Formula & Space group & System & Theory & Remark & Result \\
\hline
bare RuAl(110) & - & surface Ru atom (bonded to 6 Al and 4 Ru, and to Si and Cl of the adsorbate; 0.2 Å above the adsorbate-free surface's top heavy atom) beside reacted SiMe3Cl (split into C2H6Si (on Ru), CH3 (on Ru) and Cl (on Al and Ru)), coverage 1.00 per nm² & r²SCAN on r²SCAN+rVV10 geometries & other products may be lower & initial-state Bader charge of Ru (no core hole) -1.61 e; Bader charge of Ru with the core hole (hole charge included) -1.47 e \\
W(110) (clean surface) & - & methoxo(methyl)bis(methylcyclopentadienyl)hafnium adsorbed on a full inhibitor layer of acetylacetone (enol) (bound by Hacac → C5H7O2* + ½ H2; 2.7 per nm²), less one molecule per cell,, 1.48 nm² cell & transition-state theory on r²SCAN+rVV10 & not checked against measurements; with estimated vibrations & activation energy of non-dissociative desorption at 250 °C (Arrhenius) 1.84 eV; log10 of the pre-exponential factor for molecular desorption in s⁻¹ at 250 °C 21.1; log10 of the rate constant for non-dissociative desorption in s⁻¹ at 150 °C -0.9; log10 of the rate constant for non-dissociative desorption in s⁻¹ at 250 °C 3.3; log10 of the rate constant for non-dissociative desorption in s⁻¹ at 350 °C 6.2 \\
Ruddlesden-Popper Ca3Ti2O7 & - & (001) film at +2% biaxial strain, space group Cmc21, the ideal Ruddlesden-Popper cell's axes a ≤ b & LDA & the same calculation in r2SCAN+rVV10 missed its lab check; the cell is polar, so this may be a frozen ferroelectric's response; r2SCAN+rVV10 missed a lab check of how strain shifts anatase's soft mode & soft-mode frequency ω$_s$ in the a direction 143 cm-1; soft-mode wavenumber along b 143 cm-1; ω$_{soft}$ (E ∥ c) 211 cm-1; relative weight of the soft mode in the phonon part of the permittivity (E ∥ a) 0.29; fractional soft-mode contribution to ε$_{ion}$ along b 0.29; soft-mode fraction of the ionic dielectric constant along c 0.11 \\
amorphous-phase Ga$_2$O$_3$ & - & Ga atom (neighbours O at 1.85, 1.85, 1.88 and 1.90 Å; nearest metal Ga at 2.95 Å; 4.99 Å from the defect) at an O vacancy (charge +1; the missing O was bonded to 3 Ga; nearest metals Ga at 1.7 Å, Ga at 2.1 Å, Ga at 2.4 Å, Ga at 3.2 Å and Ga at 3.4 Å) & LAK on r²SCAN geometries & a learned potential made the glass; this form is never the stable one in HSE06 & s-projected atomic spin population (PAW sphere) 0.005 electrons; n$_p$↑ − n$_p$↓ within the atomic PAW sphere 0.003 electrons; d spin density integrated over the atom's PAW sphere 0.001 electrons \\
gas-phase dissociative ionization e⁻ + WCp2 → WCp + Cp⁺ + 2 e⁻ & - & - & B2GP-PLYP-D3(BJ)//ωB97X-D3(BJ) & not checked against measurements; a ground state's spin is unsure; a structure keeps a stray imaginary mode & E$_{th}$ (thermochemical, 0 K) 14.29 eV \\
O on B's site beside Cl on N's site in free-standing monolayer h-BN & - & - & HSE06 & the same atoms are lower as another defect; such values missed their lab check & (+/0) thermodynamic transition level above the valence band edge 1.38 eV; vacuum-referenced (+1/0) charge transition level -5.19 eV; (0/-) thermodynamic transition level above the valence band edge 3.30 eV; vacuum-referenced (0/-1) charge transition level -3.26 eV \\
bare α-Al2O3(0001) & - & Cl atom (bonded to Si; one of 4 alike) of intact adsorbed Si2Cl6, coverage 0.73 per nm² & PBEsol ΔSCF on r²SCAN+rVV10 geometries & not checked against measurements; at best metastable, as a reacted form is lower & Cl 2p3/2 core-electron binding energy shift (ΔCEBE) relative to Cl bound to Si in an isolated Si$_2$Cl$_6$ molecule -0.26 eV \\
H-terminated 4H-SiC(0001) (one H per surface Si atom) & - & reaction Si-H* + SiMe3(NMe2) → Si-SiMe3* + HNMe2 (SiMe3(NMe2) = (dimethylamino)trimethylsilane), 0.98 nm² cell & ωB97M-V//r²SCAN+rVV10 & r2SCAN+rVV10 missed its lab check on barriers; on the hexagonally stacked one of this polytype's two terraces & ΔE‡ (from the adsorbed state) 2.89 eV; energy of the transition state with respect to the separated reactants 2.36 eV \\
gaseous B(GeH3)Cl2 & - & name: dichloro(germyl)borane & ωB97X-D3(BJ) & - & B Hirshfeld charge 0.08 e; Hirshfeld charge on the germyl ligand 0.03 e; Hirshfeld atomic charge of each Cl -0.05 e \\
intermediate in the aqueous cleavage of the Si-O bond of Si(OSiH3)2(CH3)-OSiH3 (a cluster model of a low-k organosilicate) by HF & - & 3 further explicit waters, etchant at 1 mol/L, associative path; at this point: adduct & B3LYP-D4/C-PCM & - & Si-O bond distance (bond to the leaving group) 1.828 angstrom; Si–F bond distance (new bond) 1.771 angstrom; angle subtended at the central atom by the added group and the leaving group 175 ° \\
polar orthorhombic (Pca21) Hf0.5Zr0.5O2 with Ce on 6.25% of the cation sites & - & (111) film at +3% biaxial strain, one quasi-random Hf15Zr15Ce2O64 cell & r²SCAN+rVV10 & not checked against measurements & calculated band gap (counting any defect levels) 2.28 eV \\
gas-phase reaction Si(CH3)2(N(CH3)2)2 + SiH(NH2)3 → SiH(CH3)2(N(CH3)2) + Si(NH2)3(N(CH3)2) & - & second reactant: a molecular model of a hydride on nitride; surface modeled: silicon nitride & transition-state theory with Eckart tunneling on r²SCAN-D4//ωB97X-D3(BJ) & not checked against measurements & log10 of the high-pressure-limit rate constant (cm³ molecule⁻¹ s⁻¹) at 100 °C -29.9; log10 of the high-pressure-limit rate constant (cm³ molecule⁻¹ s⁻¹) at 200 °C -27.2; log10 of the high-pressure-limit rate constant (cm³ molecule⁻¹ s⁻¹) at 300 °C -25.4; log10 of the high-pressure-limit rate constant (cm³ molecule⁻¹ s⁻¹) at 400 °C -24.1 \\
the first transition state in the aqueous cleavage of the Si-N bond of Si(OH)3-NHSiH3 (a cluster model of silicon nitride) by HF with H3PO4 & - & 3 further explicit waters, etchant at 1 mol/L, its parts already together, associative path; at this point: Si-F forms & B3LYP-D4/C-PCM & - & Si-N bond distance (bond to the leaving group) 1.873 angstrom; abs(ν$_{imag}$) 252 cm-1; Si-F distance (forming bond) 2.346 angstrom; ∠(incoming group···central atom–leaving group) 173 ° \\
H$_2$O on Si-terminated NiSi$_2$(111) & - & - & rev-vdW-DF2 & this method missed its lab check on binding energies & ΔG of adsorption at 200 °C and a pressure of 10 Pa, harmonic adsorbate model 0.79 eV; ΔG of adsorption at 300 °C and a pressure of 10 Pa, harmonic adsorbate model 1.00 eV; ΔG of adsorption at 400 °C and a pressure of 10 Pa, harmonic adsorbate model 1.20 eV \\
P21/c monoclinic phase of Hf$_{0.5}$Zr$_{0.5}$O$_2$ with Sc dopants on 3.12% of cation sites and Ta co-dopants on 3.12% & - & stress-free, one quasi-random Hf15Zr15ScTaO64 cell & r²SCAN+rVV10 & - & Sc effective coordination number 6.6; average bond length of Sc 2.153 angstrom; Hf effective coordination number 6.7; average bond length of Hf 2.127 angstrom; Zr effective coordination number 6.7; average bond length of Zr 2.138 angstrom \\
a 3-atom Bi cluster on bare cubic TaN(100), distorted & - & lowest flat-lying form & PBEsol & a soft, vacancy-free slab, unlike the real crystal & d$_{min}$(Bi-Bi) in the cluster 2.95 angstrom; shortest interatomic distance to Ta in the surface 2.96 angstrom; Σq_Bader over the cluster atoms -0.48 e; cluster net spin magnetic moment from Hirshfeld analysis 0.0 Bohr magnetons; adhesion energy of the cluster to the support, without cluster relaxation energy (positive = attractive) 4.55 eV \\
a-SiO$_2$ with OH coverage of 4.1 nm⁻² & - & C atom (in a molecule with no bond to the surface; bonded to O and 2 C) of intact adsorbed acetone, coverage 0.69 per nm² & r²SCAN+rVV10 & one small patch, and a learned potential made the glass; the surface is metastable, as it has a lower form; at best metastable, as a reacted form is lower & C–O bond length 1.23 angstrom; bond distance R(C–C) 1.49 angstrom; height above the topmost non-hydrogen atom of the adsorbate-free surface -0.4 angstrom \\
CH$_2$C(ads) → CH$_2$(ads) + C(ads) on mixed-terminated (Al/Sc) Al$_3$Sc(111) & - & - & harmonic transition-state theory on r²SCAN+rVV10//rev-vdW-DF2 & the same calculation in rev-vdW-DF2 missed its lab check on barriers; an adsorbed atom has sunk below the surface & log10 of the backward rate constant in site⁻¹ s⁻¹ at 300 °C and unit coverages -6.8 \\
Ru(0001)-p(2×2)-O (θ = 1/4, hcp sites) & - & Cr atom (in C5CrO5; bonded to 5 C, and to 3 Ru of the surface) of reacted Cr(CO)6 (split into C5CrO5 (on Ru) and CO (on Ru)), coverage 0.99 per nm² & RPBE ΔSCF on r²SCAN+rVV10 geometries & not checked against measurements; other products may be lower; less sure for a transition metal in a compound & E$_B$(Cr 2p3/2) + Φ(adsorbate-free surface) − E$_B$(Cr 2p3/2 of Cr bonded to 6 C in gas-phase Cr(CO)$_6$) -2.46 eV \\
the reaction CH3C(CH)(CH3)NH2* → CH3C(C)(CH3)NH2* + H* on Rh(111) & - & - & harmonic transition-state theory on optB88-vdW//rev-vdW-DF2 & the same calculation in rev-vdW-DF2 missed its lab check on barriers & lg(k$_{fwd}$/s⁻¹) at 200 °C 9.9; lg(k$_{fwd}$/s⁻¹) at 300 °C 10.5; lg(k$_{fwd}$/s⁻¹) at 400 °C 10.9; log10 of the backward rate constant in site⁻¹ s⁻¹ at 300 °C and unit coverages 7.9 \\
polar orthorhombic HfO$_2$ (space group Pca2_1) with 12.5% of the cations replaced by Sc and 12.5% by Ta & - & stress-free, one quasi-random Hf24Sc4Ta4O64 cell, uniform polarization reversal with the polar and spacer layers swapping roles & PBEsol & not checked against measurements & polarisation switching barrier 73.4 meV per formula unit; energy difference between the reversed and initial states at fixed dopant positions 2.1 meV per formula unit; spontaneous polarization P$_s$ (half the switched charge along c) 55.0 μC/cm2 \\
Si(111), with one H on each top Si atom & - & etch step (*Si)GeBr3 + H(g) → *Si• + GeHBr3(g) (H• breaking the last Ge-Si back bond, from the Ge side), 1.15 nm² cell & HSE06-D3(BJ)//r²SCAN+rVV10 with a CCSD(T) cluster correction & this method missed its lab check on barriers; its electronic state is in doubt; semilocal DFT tends to lower or remove radicals' barriers; the saddle covers only a later part of the step; the saddle covers only part of the step & reverse barrier from the adsorbed products 0.99 eV \\
InAs (F-43m) with P on 6.25% of the As sites (1.1×10²¹ cm⁻³) & - & periodic array of neutral dopants, at the undoped r2SCAN+rVV10 lattice, no spin-orbit coupling & HSE06 on r²SCAN geometries & not checked against measurements & free carriers per dopant in the host bands 0.00; calculated E$_C$ − E$_V$ of the undoped host 0.377 eV; calculated E$_g$ between filled and empty bands (doped supercell, sampled k-points) 0.399 eV \\
palladium monosilicide & Pnma & $\mathrm{Pd_{i}}$ defect, in an open site, not as a dumbbell, lowest such form found & r²SCAN + dilute-defect thermodynamics with r²SCAN vibrations & not checked against measurements & log10 of the equilibrium defect concentration per lattice site at 400 °C in the stoichiometric crystal -13.0; log10 c$_{eq}$ (per lattice site) at 400 °C, Pd-rich by 0.2 at.% -9.0; log10 c$_{eq}$ (per lattice site) at 400 °C, Si-rich by 0.2 at.% -16.4 \\